Simulation summary

Task: estimate the DFT (r2SCAN) result for Ru substituting for Ti at the coincidence interface of C54 TiSi2(001) with Ti-terminated TiN(111) (one solute atom per 1.38 nm², matched at 7:19 surface cells, rotated by 4.2°, TiN strained by -3.1% and -3.6%, with a the shortest axis and c the longest) (remark: not checked against measurements; an idealized interface, with no sites tried inside the TiN; may not be fully relaxed; the host has moments that may be an artifact; the interface was relaxed in a higher electronic state; the conductor would break within itself first).
Answer: fracture-surface segregation energy of a substitutional solute relative to bulk TiSi2, solute on the TiSi2 side (negative if bound) -1.03 eV